crystal & symmetry & case & theory & remark & result \\
\hline
amorphous In-Ga-Zn-O (In:Ga:Zn = 5:1:3) & - & In atom (bonded to 6 O at 2.10 to 2.42 Å), defect-free, quenched sample 5 & HSE06 on r2SCAN geometries & such values missed their lab check, which had only other elements; a learned potential made the glass & quadrupole coupling C_Q of ¹¹⁵In -174 MHz \\
InAl3As4 (indium aluminum arsenide) & P-43m, no. 215 & boron on the arsenic site, an ordered alloy & r2SCAN & this charge state isn't settled & distance from the B atom to its nearest neighbour, Al (charge 0) 2.17 Å; displacement of the B atom from the lattice site (charge 0) 0.08 Å \\